Crystal, Symmetry, Functional, Remark, top zone-centre optical mode [cm⁻¹]
KLi2AsBr6, R-3, r2SCAN, without LO-TO splitting, 287